| crystal | symmetry | case | method | remark | ΔE_sub [eV] |
|---|---|---|---|---|---|
| Zn2TiO4 | P4322, tetragonal | Ag at the Zn position (AgZn) (6-fold site), 1 in 8 | BEEF-vdW | doubtful: it includes the strain energy of another functional's geometry | 3.46 |